Computed values

Q: What does r²SCAN+rVV10 give for Cs<sub>2</sub>OHBr (P2<sub>1</sub>/m)?
A: The electron DOS effective mass is 0.38 mₑ, the effective density of states for electrons at T = 300 K is 6e+18 cm^-3, the energy of the next conduction band above the lowest one is 0.57 eV, the effective mass of a hole (m*<sub>h</sub>) is 6.7 mₑ, the density of states effective mass of holes is 12 mₑ and the effective DOS N<sub>v</sub> (T = 300 K) is 1e+21 cm^-3.

Task: estimate the DFT (r2SCAN) result for Rb2HAsO4·6H2O (Cc).
Answer: electron DOS effective mass 0.54 mₑ, effective density of states for electrons at T = 300 K 1e+19 cm^-3, energy of the next conduction band above the lowest one 0.68 eV, effective mass of a hole (m*<sub>h</sub>) 23 mₑ, density of states effective mass of holes 12 mₑ and effective DOS N<sub>v</sub> (T = 300 K) 9.9e+20 cm^-3

Task: estimate the DFT (r2SCAN) result for Cs2Mg3NpF12 (R-3m).
Answer: electron DOS effective mass 27 mₑ, effective density of states for electrons at T = 300 K 3.5e+21 cm^-3, energy separation to the next conduction band of the same spin 0.07 eV, density of states effective mass of holes 24 mₑ, effective DOS N<sub>v</sub> (T = 300 K) 2.9e+21 cm^-3 and VB1–VB2 splitting in the spin channel of the VBM 0.17 eV

Task: estimate the r²SCAN+rVV10 result for AcBrClF (R3m).
Answer: electron DOS effective mass 0.83 mₑ, effective density of states for electrons at T = 300 K 1.9e+19 cm^-3, energy of the next conduction band above the lowest one 1.45 eV, effective mass of a hole (m*<sub>h</sub>) 1.3 mₑ, density of states effective mass of holes 1.6 mₑ and effective DOS N<sub>v</sub> (T = 300 K) 4.8e+19 cm^-3

Q: What does DFT (r2SCAN) give for rock-salt LiCl (Fm-3m)?
A: The electron DOS effective mass is 0.48 mₑ, the effective density of states for electrons at T = 300 K is 8.3e+18 cm^-3, the energy of the next conduction band above the lowest one is 4.95 eV, the effective mass of a hole (m*<sub>h</sub>) is 1.8 mₑ, the density of states effective mass of holes is 11 mₑ and the effective DOS N<sub>v</sub> (T = 300 K) is 8.6e+20 cm^-3.

Task: estimate the r²SCAN+rVV10 result for BeTl<sub>2</sub>GeTe<sub>4</sub> (I-42m).
Answer: electron DOS effective mass 0.87 mₑ, effective density of states for electrons at T = 300 K 2.1e+19 cm^-3, energy of the next conduction band above the lowest one 0.63 eV, effective mass of a hole (m*<sub>h</sub>) 0.54 mₑ, density of states effective mass of holes 1.2 mₑ and effective DOS N<sub>v</sub> (T = 300 K) 3.4e+19 cm^-3

Task: estimate the r²SCAN+rVV10 result for U<sub>2</sub>PaCs<sub>2</sub>S<sub>6</sub> (C2/m).
Answer: electron DOS effective mass 0.79 mₑ, effective density of states for electrons at T = 300 K 1.8e+19 cm^-3, energy separation to the next conduction band of the same spin 0.18 eV, E<sub>CBM</sub>(opposite spin) − E<sub>CBM</sub> 0.44 eV, effective mass of a hole (m*<sub>h</sub>) 13 mₑ and density of states effective mass of holes 11 mₑ

Q: What does r²SCAN+U give for MnB2O4 (C2/c)?
A: The electron DOS effective mass is 14 mₑ, the effective density of states for electrons at T = 300 K is 1.3e+21 cm^-3, the energy separation to the next conduction band of the same spin is 0.00 eV, the effective mass of a hole (m*<sub>h</sub>) is 3.9 mₑ, the density of states effective mass of holes is 3.6 mₑ and the effective DOS N<sub>v</sub> (T = 300 K) is 1.7e+20 cm^-3.